First-principles data

| Compound | Symmetry | System | Theory | Remark | Result | measured |
|---|---|---|---|---|---|---|
| SrSn₂ | P6₃/mmc, hexagonal | - | r2SCAN | - | average volume per atom 33.8 Å³ per atom | - |
| Sr₂SiSe₃S | P2₁, monoclinic | - | r2SCAN | - | average volume per atom 27.1 Å³ per atom | - |
| Ba₂PbWO₆ | R-3, rhombohedral | - | r2SCAN | - | r2SCAN electronic dielectric constant 5.30 | - |
| NaLiZnTe₂ | I-4m2, tetragonal | - | r2SCAN+rVV10 | without LO-TO splitting | top zone-centre optical mode 354 cm⁻¹ | - |
| CsCl·3H2O | P-6 | - | r2SCAN | - | ρ_calc 1.88 g cm⁻³; formation energy ΔEcp relative to the most competing phases 69 meV/atom; cohesive energy of the solid 3.42 eV per atom | - |
| Cs₄BaSb₂ | R3m, rhombohedral | - | HSE06 | - | calculated min. direct gap 1.61 eV | - |
| MgSeI6 | P312 | - | optB86b-vdW | - | average volume per atom 37.2 Å³ per atom | - |
| NiPtInSb | P3m1, trigonal | - | phonons alone in PBEsol, at 300 K, with spin-orbit coupling | - | electron-phonon resistivity at 300 K (SOC included) 8.73 μΩ·cm; electronic mean free path ℓ at T = 300 K with spin–orbit interaction 12.2 nm | - |
| TiRhAs | Pnma, orthorhombic | - | r2SCAN | - | formation energy from the elements -0.96 eV per atom | - |
| LaIrSi₂ | Cmcm, orthorhombic | - | r2SCAN | - | ρ_calc 8.26 g cm⁻³; formation energy ΔEcp relative to the most competing phases -5 meV/atom; cohesive energy of the solid 6.11 eV per atom; density of states at the Fermi level 0.46 per eV per atom | - |
| Ag2SeI6 | C2/m | - | HSE06 | - | calculated min. direct gap 1.27 eV | - |
| RbAuH₄ | I4/mcm, tetragonal | window: 1500 3000 | PBEsol | - | maximum zone-center phonon frequency without the nonanalytic correction 2138 cm⁻¹ | - |
| β-VO(PO₄) | Pnma, orthorhombic | - | r2SCAN+rVV10 | - | formation energy from the elements -2.47 eV per atom | VO(PO4) (phase not stated): formation enthalpy -1658.5 kJ/mol (298 K) |
| PbPtTe | P2₁3, cubic | - | r2SCAN+rVV10 | - | average volume per atom 24.3 Å³ per atom | - |
| TaNiH₂ | Cmcm, orthorhombic | - | r2SCAN | - | calculated energy gap 0.00 eV | - |
| Li₂IrSi | F-43m, cubic | - | HSE06 | - | formation energy from the elements -0.56 eV per atom | - |